Computed values

At the r2SCAN+rVV10 level, WF6 on the α-Al2O3(1-102) facet, hydroxylated with 4.1 terminal and 4.1 bridging OH per nm² (undissociated, 0.82 molecules/nm²) (remark: a bond of the surface opens) shows a net QTAIM charge of the adsorbate of -0.58 e and an adsorption-induced change in vacuum level, ΔE_vac of 0.42 eV.